DFT results

CO8Si2Sn in #5, -1.5% biaxial strain in the (001) plane by DFT (PBE) => mean electron mass 0.66 electron masses
Al2InSb3 in #156 by r2SCAN meta-GGA (remark: doubtful) => mean electron mass 0.08 electron masses
scandium(III) selenide (Sc2Se3) in #166 by DFT (PBEsol) => mean electron mass 0.52 electron masses
ordered Hf0.5Zr0.5O2 in #7, at 2.5 GPa by DFT (PBE) => mean electron mass 1.45 electron masses